DFT results

Task: estimate the SevenNet-0 (machine-learned potential) result for Ba2CuAl7 [#115] (remark: without LO-TO splitting).
Answer: ω_max(Γ) 294 cm^-1

Q: What does SG4 give for In2Al2As3Sb [#160] (ε_[1-100] = +1%, uniaxial) (remark: without LO-TO splitting)?
A: The ω_max(Γ) is 345 cm^-1.

Q: What does r²SCAN give for TaPtAl [#216] (remark: without LO-TO splitting)?
A: The ω_max(Γ) is 290 cm^-1.

Task: estimate the r²SCAN result for alpha-zinc pyrovanadate (remark: without LO-TO splitting).
Answer: ω_max(Γ) 980 cm^-1

Task: estimate the GGA-PBEsol result for Sr2MgCrO6 [I4/m] (remark: without LO-TO splitting).
Answer: ω_max(Γ) 772 cm^-1

Q: What does GGA-PBEsol give for SiF3 [#225] (remark: without LO-TO splitting)?
A: The ω_max(Γ) is 651 cm^-1.

Task: estimate the r²SCAN result for InCu2Bi [#59] (remark: without LO-TO splitting).
Answer: ω_max(Γ) 209 cm^-1

Q: What does r²SCAN give for Cd2SnGeAs4 [#82] (remark: without LO-TO splitting)?
A: The ω_max(Γ) is 252 cm^-1.

Q: What does GAM give for TiPt2In [#225] (remark: without LO-TO splitting)?
A: The ω_max(Γ) is 197 cm^-1.

In experiments on unstrained SnO2 (rutile, P42/mnm), the highest zone-centre phonon is 782 cm⁻¹ (single crystal, B2g).
Task: estimate the GGA-PBEsol result for rutile SnO2 [P42/mnm] (-4.5% uniaxial strain along [110]) (remark: without LO-TO splitting).
Answer: ω_max(Γ) 794 cm^-1

Q: What does r²SCAN give for Ti2PtPdGa2 [#187] (under 16 GPa pressure) (remark: without LO-TO splitting)?
A: The ω_max(Γ) is 341 cm^-1.

Task: estimate the r²SCAN result for ZnGa2SnN4 [#82] (remark: without LO-TO splitting).
Answer: ω_max(Γ) 666 cm^-1